DFT results

## Cs3VCl6 (space group P21/c)
r²SCAN+U+rVV10 results
E_above_hull: 38 meV atom⁻¹
theoretical density: 3.25 g/cm³